Simulation summary

DFT (PBEsol) run on Sr3NF3 (Pm-3m, no. 221) (remark: doubtful) finished: average high-frequency dielectric constant = 3.701, zero-frequency electronic refractive index (directional average) = 1.924
RS-DDH+SOC run on SrPbHf2O6 (Imm2), on the lattice of BaPbHf2O6 finished: calculated lowest direct bandgap = 5.133 eV
AM05 run on NbP2 (niobium diphosphide) (C2/m, no. 12), +3.6% uniaxial strain along [010] finished: atomic volume = 15.8 Å^3/atom
r2SCAN meta-GGA run on Sr6AuN (C2/m, no. 12) finished: average DOS within approximately ±0.2 eV of the Fermi level = 0.691 states/eV per atom
PET-OMat-S (machine-learned potential) run on Ni5PdCu2 (I4/mmm, no. 139) finished: atomic volume = 11.6 Å^3/atom
r2SCAN meta-GGA run on Mg2Cd4S3Se3 (P3m1, no. 156), at 1.5 GPa (remark: without LO-TO splitting) finished: highest optical phonon frequency at Γ = 378 cm^-1
r2SCAN meta-GGA run on Y2PBi (P4/nmm, no. 129) finished: min. optical phonon freq. at Γ (imag. as negative) = -34.44 cm^-1
HSE06+D3 run on IBrCl2 (P-1, no. 2), at 8 GPa finished: min. optical phonon freq. at Γ (imag. as negative) = 61.46 cm^-1
PET-OMAD-S (machine-learned potential) run on B3As2Sb (P3m1) finished: isotropic shear modulus μ (Hill approximation) = 88.24 GPa, Young's modulus (Voigt–Reuss–Hill average) = 212.6 GPa, elastic stiffness constant C11 = 246.3 GPa, elastic stiffness constant C12 = 58.35 GPa, elastic stiffness constant C13 = 49.14 GPa, elastic stiffness constant C33 = 273.6 GPa
r2SCAN meta-GGA run on Pb2IrRhN2 (Pmmm, no. 47) finished: average DOS within approximately ±0.2 eV of the Fermi level = 0.342 states/eV per atom
rSCAN run on Ti2Ag (I4/mmm, no. 139), +1% uniaxial strain along [100] finished: atomic volume = 17.1 Å^3/atom
HSE06+D3(BJ) run on NbTe2Br2 (P-1, no. 2) finished: min. optical phonon freq. at Γ (imag. as negative) = 65.89 cm^-1